When an N atom (bonded to C and W, and to Si of the surface) of intact adsorbed W(NtBu)2(NMe2)2 on NiSi(010) (clean surface, Pnma indexing, b = shortest axis) (adsorption density 0.44 nm⁻²) is calculated with PBEsol ΔSCF on r²SCAN+rVV10 geometries (remark: not checked against measurements; the thin slab distorts; the surface is metastable, as it has a lower form; partly dissociated, with a bond stretched by over 18%), the core-level N 1s binding-energy shift (relative to N bonded to C and W in gaseous W(NtBu)2(NMe2)2, after adding the adsorbate-free surface's work function) is 0.10 eV.
When an N atom (in C2H10N3Si; bonded to H, N and Si) of the adsorbed product of the step N-SiH(NMe2)2* + N2H4 → N-SiH(NMe2)(NHNH2)* + HNMe2 (earlier: SiH(NMe2)3 binds at N-H and loses NMe2 as HNMe2) on β-Si3N4(0001) surface with 6.0 NH2 and 6.0 NH groups per nm² (adsorption density 0.67 nm⁻²) is calculated with r²SCAN ΔSCF on r²SCAN+rVV10 geometries (remark: not checked against measurements; the product may have lower forms), the N 1s XPS chemical shift referenced to the N atom bonded to N and 2 H in the free N2H4 molecule is -2.75 eV, the initial-state contribution to the N 1s core-level shift relative to N bonded to 2 H and N in gas-phase N2H4 is -0.73 eV and the N 1s final-state shift vs. N with 2 H and one N as nearest neighbors in N2H4 vapor is -2.02 eV.
When an N atom (in C2H6N; bonded to 2 C, and to 2 Cu of the surface) of reacted Sn(NMe2)4 (split into C6H18N3Sn (on Cu) and C2H6N (on Cu)) on clean Cu(111) surface (adsorption density 0.67 nm⁻²) is calculated with PBEsol ΔSCF on r²SCAN+rVV10 geometries (remark: not checked against measurements; other products may be lower), the N 1s BE shift vs. N bonded to 2 C and Sn in Sn(NMe2)4(g) (WF of adsorbate-free surface added) is -0.77 eV.
We ran HSE06 ΔSCF on an N atom (bonded to 1 H at 1.01 Å and 2 Si at 1.68 to 1.72 Å; 1.5 Å from the defect's centre; 4.8 Å into the amorphous Si3N4 from the interface at the Ga face (0001) of GaN) at an N vacancy (charge +3; 3.7 Å into the amorphous Si3N4 from the interface at the Ga face (0001) of GaN) in a stack of GaN capped with Si3N4 on its polar surfaces (remark: atoms' shifts narrowly missed their lab check; one small model of the interface; includes a wider rearrangement of the stack; a bond of the stack has broken; a lower structure may be missing; includes this model's interface dipole) and found that its N 1s XPS peak shift towards higher binding energy from the mean peak position inside defect-free GaN is 1.83 eV.
When an N atom (bonded to 2 C and Mo) of intact adsorbed Mo(NMe2)4 on clean Mo(110) surface (adsorption density 0.89 nm⁻²) is calculated with r²SCAN ΔSCF on r²SCAN+rVV10 geometries (remark: not checked against measurements; partly dissociated, with a bond stretched by over 18%), the core-level N 1s binding-energy shift (relative to N bonded to 2 C and Mo in gaseous Mo(NMe2)4, after adding the adsorbate-free surface's work function) is -0.51 eV, the initial-state part of the N 1s shift (relative to N bonded to 2 C and Mo in gaseous Mo(NMe2)4, after adding the adsorbate-free surface's work function) is 1.72 eV and the final-state (screening) part of the N 1s shift (relative to N bonded to 2 C and Mo in gaseous Mo(NMe2)4, after adding the adsorbate-free surface's work function) is -2.23 eV.
When an N atom (bonded to 3 Si at 1.72 to 1.91 Å; 1.9 Å from the defect's centre; 5.0 Å into the amorphous Si3N4 from the other interface) at a Si dangling bond (backed by three N) (charge -1; 6.9 Å into the amorphous Si3N4 from the interface) in a stack of SiO2/Si3N4 is calculated with PBEsol ΔSCF on HSE06 geometries (remark: atoms' shifts narrowly missed their lab check; one small model of the interface), the defect-induced shift in the N 1s binding energy of the same atom is -1.32 eV, the initial-state contribution to the N 1s core-level shift relative to the same atom without the defect is -1.06 eV and the final-state contribution to the N 1s core-level shift relative to the same atom without the defect is -0.26 eV.
We ran RPBE ΔSCF on r²SCAN+rVV10 geometries on an N atom (bonded to 2 C and Al) of intact adsorbed Al(NMe2)3 on bare CoSi2(111), ending in a Si-Co-Si trilayer (coverage 0.91 per nm²) (remark: not checked against measurements; the hole is probably overscreened in this small cell) and found that its core-level N 1s binding-energy shift (relative to N bonded to 2 C and Al in gaseous Al(NMe2)3, after adding the adsorbate-free surface's work function) is -0.62 eV.
When the (Sc(Al)–Sc(Al)) defect complex in 2H-aluminum nitride (charge 0, atom: N with 2 Al at 1.85 to 1.86 Å and 2 Sc at 2.03 to 2.06 Å, 2.0 Å from the defect) is calculated with HSE06 ΔSCF on r²SCAN geometries (remark: such values missed their lab check), the ΔBE(N 1s) vs. defect-free bulk is -0.55 eV.
When Al on Ga's site next to interstitial Be in wurtzite GaN (space group P63mc) (charge +2, atom: N with 1 Be at 1.67 Å, 1 Al at 1.95 Å and 3 Ga at 2.05 to 2.12 Å, 1.7 Å from the defect) is calculated with PBEsol ΔSCF on r²SCAN geometries (remark: such values missed their lab check), the ΔBE(N 1s) vs. defect-free bulk is 1.28 eV.
We ran r²SCAN ΔSCF on r²SCAN+rVV10 geometries on an N atom (in C7H17HfN2O2; bonded to 2 C and Hf; one of 2 alike) of the adsorbed product of the step O-Hf(NEtMe)3* + HCOOH → O-Hf(NEtMe)2(O2CH)* + HNEtMe (earlier: Hf(NEtMe)4 binds at O-H and loses NEtMe as HNEtMe) on α-cristobalite SiO2(101) with 4.9 Q³ silanols/nm² (adsorption density 0.61 nm⁻²) (remark: not checked against measurements; the product may have lower forms) and found that its XPS chemical shift of N 1s referenced to N bonded to 2 C and one Hf in TEMAHf vapor is 0.54 eV, its initial-state N 1s CLS (ref. N bound to 2 C and Hf in TEMAH gas) is 1.05 eV and its N 1s BE shift due to core-hole screening, relative to N coordinated by 2 C and Hf in gas-phase TEMAH is -0.51 eV.
We ran r²SCAN ΔSCF on an N atom (bonded to 5 Ti at 2.04 to 2.22 Å; 3.7 Å from the defect's centre; in the electrode's outer plane) at La on Si's site (2.9 Å into the amorphous SiO2 from the electrode's outer plane) in a stack of amorphous SiO2 between TiN(001) electrodes with 1.7 more O per nm² (remark: atoms' shifts narrowly missed their lab check; one small model of the interface; atoms move off their sites) and found that its defect-induced shift in the N 1s binding energy of the same atom is -0.69 eV.
We ran HSE06 ΔSCF on r²SCAN+rVV10 geometries on an N atom (bonded to 2 C and Hf; one of 2 alike) of intact adsorbed HfCp(NMe2)3 on bare InP (110) substrate (adsorption density 0.68 nm⁻²) (remark: not checked against measurements) and found that its N 1s core-level shift (CLS) vs. N bonded to 2 C and Hf in gas-phase CpHf(NMe2)3, averaged over 3 such atoms is 0.43 eV.
When an N atom (in C10H31N5Ta; bonded to H, 2 C and Ta) of reacted Ta(NMe2)5 (turned into C10H31N5Ta (with H from the slab, on O)) on hydroxylated anatase TiO2(001) at a terminal OH coverage of 4.7 nm⁻² (adsorption density 0.78 nm⁻²) is calculated with PBEsol ΔSCF on r²SCAN+rVV10 geometries (remark: not checked against measurements; the real surface's full reconstruction is left out; other products may be lower), the core-level N 1s binding-energy shift relative to N bonded to 2 C and Ta in gaseous Ta(NMe2)5, a mean over 5 such atoms is 1.92 eV.
When an N atom (bonded to 4 Ti at 2.08 to 2.17 Å and 1 Al at 2.09 Å; bonded to the added Al; in the electrode's outer plane) at Al on Ti's site (0.3 Å outside the electrode's outer plane) in a stack of TiN(001)–amorphous Ta2O5–TiN(001) junction with O added at an areal density of 5.2 nm⁻² is calculated with LAK ΔSCF on r²SCAN geometries (remark: atoms' shifts narrowly missed their lab check; one small model of the interface), the defect-induced shift in the N 1s binding energy of the same atom is -0.16 eV.
When the (F(O)–N(O)) defect complex in α-tin monoxide (charge 0, atom: N with 4 Sn at 2.16 to 2.20 Å, 1 F at 2.75 Å and 3 O at 2.78 Å, part of the defect) is calculated with PBEsol ΔSCF on r²SCAN geometries (remark: such values missed their lab check), the N 1s XPS chemical shift vs. N on the O site (q = -1) is 0.28 eV.
We ran PBEsol ΔSCF on r²SCAN geometries on an N atom (bonded to 6 Ta at 2.17 to 2.30 Å; 3.1 Å from the defect's centre; 2.2 Å into the electrode from the electrode's other outer plane) at an N vacancy (4.4 Å into the electrode from the electrode's outer plane) in a stack of TaN(001)–amorphous HfO2–TaN(001) junction with O added at an areal density of 4.8 nm⁻² (remark: atoms' shifts narrowly missed their lab check; one small model of the interface; the stack has a lower, rebuilt form) and found that its defect-induced shift in the N 1s binding energy of the same atom is -0.16 eV, its initial-state contribution to the N 1s core-level shift relative to the same atom without the defect is -0.14 eV and its final-state contribution to the N 1s core-level shift relative to the same atom without the defect is -0.02 eV.